Simulation summary

Q: What does PBEsol give for the (100) surface of Mg2SnSiN4 in I-4 (7.1 Å film)?
A: The surface energy is 2.97 J/m².

Task: estimate the AM05 result for the (010) surface of CoNiAlAs in Pmc21 (11.4 Å film) (remark: doubtful: it includes the strain energy of another functional's geometry).
Answer: surface energy 2.45 J/m²

Task: estimate the r2SCAN result for the Br_{Se} defect in TiSnS3Se in #156 (on 1 of 4 sublattice sites) (remark: doubtful: the moment doesn't fit the electron count, so bands are partly filled on this k-mesh).
Answer: total magnetization of the cell 0.863 μB and maximum spin magnetic moment on a single atom 0.261 μB

Q: What does PBEsol give for the Co2Cu (10-10) surface in #164 (6.4 Å thick film)?
A: The surface energy is 2.63 J/m².